Computed values

According to MACE-MPA-0 (machine-learned potential), Fe6PtNi (space group Fm-3m, No. 225) has a lowest optical phonon at the zone centre (negative if imaginary) of 97.96 cm⁻¹.